First-principles data

Task: estimate the DFT (LDA) result for monoclinic ClN2Sr2 (010) (No. 15) (4.1 Å slab) (remark: doubtful).
Answer: work function 1.43 eV

Q: What does r2SCAN+SOC give for zinc on the cadmium site (Zn_Cd) (site 4 of 6) in rhombohedral Cd6HgSe7 (No. 160) (1 out of 18) (remark: doubtful: it includes the strain energy of another functional's geometry)?
A: The substitution energy is -0.07 eV.

Q: What does r2SCAN+rVV10 give for tetragonal Ca2GaGe4Ni3 (No. 115)?
A: The density of states within about 0.4 eV of the Fermi level is 0.422 states/eV per atom.

Task: estimate the SevenNet-l3i5 (machine-learned potential) result for tetragonal AgSr5Zn4 (101) (No. 123) (14.9 Å slab).
Answer: surface energy 0.38 J/m2